Simulation summary

At the WC level, the (110) surface of MgPdAu6 [Fmmm] (11.7 Å film) shows an electronic density of states near the Fermi level (within about 0.2 eV) of 0.348 states/eV per atom. At the CAM-B3LYP level, half-Heusler RuSbV shows a computed maximum gap around the Fermi energy of 3.617 eV and a computed occupied-unoccupied gap of 3.617 eV. At the mBEEF level, Sb substituting for Ge (site 3 of 5) in Sn6Ge5Si5 [P3m1] (1 in 15) (remark: doubtful: it includes the strain energy of another functional's geometry) shows a substitution energy of 0.67 eV. According to r2SCAN, Ca3Au4Ge2 [C2/m] has a formation enthalpy of -0.74 eV/atom. At the PBEsol level, ordered Co2Si0.5Ge0.5 [Pmn21] shows an average volume per atom of 10.7 Å³ per atom. At the r2SCAN level, Y at the Sc position in As2Ni4Sc [P42/mnm] (1/4 substitution) shows a substitution energy of -0.28 eV. According to LDA, the (110) surface of thortveitite-type Sc2Ge2O7 [C2/m] (10.3 Å film) (remark: doubtful: it includes the strain energy of another functional's geometry) has a surface energy γ of 1.10 J/m2. According to PBEsol, MgRuGa [Amm2] has a formation enthalpy of -0.22 eV/atom.